* MnLaSi (P4/nmm, #129), (100)-oriented surface, 6.0 Å film: GGA-PBEsol theoretical band gap 0.00 eV
* ZrCu2Na2S4 (C2/m, #12): HSE06 theoretical smallest direct gap 0.916 eV
* Co8WNb2Ta (P3m1, #156), Zr_Nb defect (next to 12 Co, 1 Nb and 3 W), 1 in 6: BEEF-vdW density of states within about 0.4 eV of the Fermi level 1.506 states/eV per atom
* CuTlS (P4/nmm, #129), nanosheet, 1 layer: LDA formation energy -0.25 eV per atom
* KGeH3 (Pmn2_1, #31), Va_H^{0} defect (site 2 of 2), 40-atom cell, from the pure elements: PET-OMat-S (machine-learned potential) formation energy 0.91 eV
* ZrTiSb2 (P21), (100) surface, 11.0 Å film: GGA-PBEsol surface energy 1.33 J/m²
* Co2PtSi2 (P4/mbm): MACE-MPA-0 (machine-learned potential) lowest optical phonon at the zone centre (negative if imaginary) 49.60 cm⁻¹
* SrHOBr (P6_3mc, #186), (11-20)-oriented surface, 8.3 Å film: GGA-PBEsol electron affinity 1.86 eV